{"formula": "TlCu3S2", "sg": "C2/m", "xc": "derived from our DFT code (r²SCAN) and from the RPA on formation and cohesion (on r²SCAN's orbitals)", "excess of the RPA's formation energy over the functional's [eV per atom]": -0.04}
{"formula": "Pd6CuTe", "sg": "C2/m", "xc": "derived from our DFT code (r²SCAN) and from the RPA on formation and cohesion (on r²SCAN's orbitals)", "excess of the RPA's formation energy over the functional's [eV per atom]": -0.033}
{"formula": "Ba2ScO4", "sg": "I4/mmm", "xc": "derived from VASP (r²SCAN) and from the RPA on formation and cohesion (on r²SCAN's orbitals)", "excess of the RPA's formation energy over the functional's [eV per atom]": -0.018}
{"formula": "BaMg6Hg4", "sg": "P-6m2", "xc": "derived from VASP (r²SCAN) and from the RPA on formation and cohesion (on r²SCAN's orbitals)", "excess of the RPA's formation energy over the functional's [eV per atom]": 0.025}
{"formula": "rocksalt yttrium monoselenide", "xc": "derived from ABINIT (r²SCAN) and from the RPA on formation and cohesion (on r²SCAN's orbitals)", "excess of the RPA's formation energy over the functional's [eV per atom]": 0.013}
{"formula": "γ-TeO2", "sg": "P212121", "xc": "derived from our DFT code (r²SCAN) and from the RPA on formation and cohesion (on r²SCAN's orbitals)", "excess of the RPA's formation energy over the functional's [eV per atom]": -0.032}
{"formula": "MgCd3S4", "sg": "P-43m", "xc": "derived from ABINIT (r²SCAN) and from the RPA on formation and cohesion (on r²SCAN's orbitals)", "excess of the RPA's formation energy over the functional's [eV per atom]": 0.01}
{"formula": "GaAl(PO4)2", "sg": "C2", "xc": "derived from our DFT code (r²SCAN) and from the RPA on formation and cohesion (on r²SCAN's orbitals)", "excess of the RPA's formation energy over the functional's [eV per atom]": 0.00}
{"formula": "CaCoIn5", "sg": "P4/mmm", "xc": "derived from our DFT code (PBEsol) and from the RPA on formation and cohesion (on r²SCAN's orbitals)", "excess of the RPA's formation energy over the functional's [eV per atom]": 0.039}
{"formula": "Heusler ScPd2Sn", "sg": "Fm-3m", "xc": "derived from VASP (r²SCAN) and from the RPA on formation and cohesion (on r²SCAN's orbitals)", "excess of the RPA's formation energy over the functional's [eV per atom]": -0.063}
{"formula": "Ti3S", "sg": "I-4", "xc": "derived from ABINIT (r²SCAN) and from the RPA on formation and cohesion (on r²SCAN's orbitals)", "excess of the RPA's formation energy over the functional's [eV per atom]": 0.054}